Task: estimate the DD-PBE0 on HSE06 geometries result for a Pd-on-Ga substitution in gallium nitride (GaN) (charge +1, spin 1, about C3v symmetry, nucleus: Ga with 4 N at 1.93 to 1.98 Å, 3.18 Å from the atom with the most spin, mean of 3 alike).
Answer: ⁶⁹Ga quadrupolar coupling constant C$_{Q}$ 14.0 MHz and spin density integrated over the atom's Voronoi cell -0.001 electrons

Q: What does r2SCAN on HSE06 geometries give for Si on Ga's site next to Zn on Ga's site in β-Ga2O3 (space group C2/m) (charge +1, spin 1/2, on the Ga site with 4 O at a mean 1.84 Å and the Ga site with 4 O at a mean 1.84 Å, about C1 symmetry, nucleus: Ga with 4 O at 1.82 to 1.87 Å, 3.25 Å from the atom with the most spin) (remark: the sign means little, as η is near 1)?
A: The ⁶⁹Ga quadrupolar coupling constant C$_{Q}$ is 19.0 MHz.